Computed values

| compound | symmetry | method | mh* in the heaviest direction [m_e] | hole DOS effective mass [m_e] | effective density of states in the valence band at 300 K [cm⁻³] |
|---|---|---|---|---|---|
| As₄CdIn₂Sn | I4̄2m, No. 121 | HSE06 + spin-orbit coupling | 0.48 | 0.38 | 5.9e+18 |